Simulation summary

According to RPBE//r2SCAN+rVV10, the etch step (*Ge)SiBr3 + HF(g) → *GeH + SiBr3F(g) (HF breaking the last Si-Ge back bond) on hydrogen-terminated germanium (111) with one Ge-H bond per top-layer atom (cell area 1.25 nm²) (remark: not checked against measurements) has an adsorption energy before reaction (negative if bound) of 0.00 eV, a reaction energy (from the separated reactants to the separated products) of -1.24 eV, a reaction energy (from the separated reactants to the adsorbed products, before desorption) of -1.07 eV and a desorption energy of the gaseous product of -0.18 eV.